intermetallic Mg2AgLa (Fm-3m, No. 225) by PET-OMAD-S (machine-learned potential) (remark: doubtful: the cell and its end members may not have kept one structure) => formation energy referenced to the Fm-3m phases of Mg3La and Ag3La 41.19 meV atom⁻¹
GST-124 (10-11) surface (R-3m, No. 166), 11.0 Å slab by PBE => surface energy 0.27 J m-2
MnZnTe2 (R3m), (11-20) surface, 6.5 Å film by PBEsol (remark: not the ground state) => maximum local spin moment 4.266 μ_B
β-H2NiO2 by r2SCAN+rVV10 => electron effective mass 1.56 m0
Ga2SeS (P-6m2, No. 187), P_S defect, 25% P doping by SCAN => calculated largest Eg near the Fermi energy 0.516 eV, calculated HOMO-LUMO gap 0.000 eV
potassium silver oxide KAgO2 (Cmcm, No. 63), Sr_K defect, 25% Sr doping by PBE => M_tot per cell 0.961 μ_B, maximum local spin moment 0.185 μ_B
LiSbTe2 (100) surface (P-421m, No. 113), 3.7 Å slab by PBEsol => surface energy 0.39 J m-2
Ga4PAs2Sb (P3m1, No. 156) by PBEsol => lattice parameter along the a axis 4.037 Å, lattice constant c 13.30 Å
zincblende aluminum monophosphide, neutral Al_i defect, 32-atom cell, Al-rich growth conditions by PBEsol (remark: doubtful) => formation energy E_f 3.55 eV
TlLuPI, S_I defect in a sheet, 11.1% S doping by PBEsol => thickness between the outermost atoms 5.274 Å, average distance from the dopant site to its 3 nearest neighbors 2.588 Å, per-atom area change ΔA/A0 -1.507 %
γ-TiAl (P4/mmm), (110) surface, 8.0 Å film by r2SCAN (remark: doubtful: it includes the strain energy of another functional's geometry) => surface energy 1.80 J m-2
indium gallium aluminum arsenide InGaAlAs3, slab cut parallel to the (100) plane, thickness ≈ 8 Å, indexed as {100} in the underlying tetragonal cell by LDA => electron affinity 4.12 eV